Crystal; Symmetry; System; Theory; Remark; Result
(H3O)Ca(HSO4)3; R3c; -; evGW0 from r2SCAN; -; evGW0 direct band gap 10.15 eV
tetragonal MgMn3Te4; No. 121; -; r2SCAN+rVV10; -; "maximum atomic magnetic moment μ_max 4.32 Bohr magnetons; magnetization 0.00 T; ferromagnetic stabilization energy relative to the lowest competing magnetic order -224 meV per magnetic atom"
monoclinic Rb2TlGaTe4; No. 15; -; r2SCAN; -; "volumetric mass density 4.88 g/cm^3; energy relative to competing phases 10 meV/atom; cohesion energy 2.70 eV per atom"
cubic AcIr2; No. 227; -; r2SCAN; -; "volumetric mass density 16.87 g/cm^3; energy relative to competing phases -90 meV/atom; cohesion energy 6.54 eV per atom; Fermi-level density of states 0.32 per eV per atom"
Ho3InO6; R3; -; HSE06; 4f levels left out; computed band-gap energy 5.10 eV
tetragonal CuPt11O16; No. 111; -; r2SCAN; the magnetic order is undecided; "maximum atomic magnetic moment μ_max 0.22 Bohr magnetons; magnetization 0.04 T; magnitude of the spin polarization at the Fermi level 18 %; ferromagnetic stabilization energy relative to the lowest competing magnetic order 0.0 meV per magnetic atom"
tetragonal Zr3Cr4Ge4; No. 139; double counting: fixed, kelvin: 600; PBEsol+DMFT at 600 K with a fixed double counting; -; magnetic-ion character at the poorer band edge in DMFT, set to 0 if gapless or if a wide band determines the gap 0.0 %
orthorhombic KNb2Se4; No. 25; -; r2SCAN+rVV10; -; atomic volume 25.3 A^3/atom
cubic perovskite CsEuCl3; -; -; PBE; -; "maximum atomic magnetic moment μ_max 6.82 Bohr magnetons; magnetization 0.45 T; ferromagnetic stabilization energy relative to the lowest competing magnetic order 2 meV per magnetic atom"
triclinic Cu2ZnTcO6; No. 2; -; r2SCAN; -; "maximum atomic magnetic moment μ_max 0.55 Bohr magnetons; magnetization 0.10 T; magnitude of the spin polarization at the Fermi level 100 %; ferromagnetic stabilization energy relative to the lowest competing magnetic order 12 meV per magnetic atom"
cubic GdAg4In; No. 216; -; r2SCAN; -; atomic volume 20.2 A^3/atom
orthorhombic Li9VAs4; No. 35; -; PBE; -; "volumetric mass density 3.04 g/cm^3; energy relative to competing phases 79 meV/atom; cohesion energy 2.88 eV per atom; Fermi-level density of states 0.26 per eV per atom"
cubic KMo2F7; No. 225; transition: Néel; r2SCAN+U fit to orders; -; "Curie–Weiss temperature Θ_CW from exchange parameters fitted to magnetic orderings -376 K; magnon bandwidth W from a fit to the energies of magnetic configurations 64 meV; spin-wave velocity v_sw from exchange constants fitted to different magnetic orders 22.6 km s⁻¹"
alpha-NaCoO2; -; -; r2SCAN+rVV10; -; "volumetric mass density 5.15 g/cm^3; energy relative to competing phases -59 meV/atom; cohesion energy 4.59 eV per atom"
chalcopyrite ZnGeP2; No. 122; -; r2SCAN+rVV10; -; magnetic moment per atom 0.00 Bohr magnetons per atom
hexagonal ScCo6Ge6; No. 191; -; PBE; -; magnetic moment per atom 0.00 Bohr magnetons per atom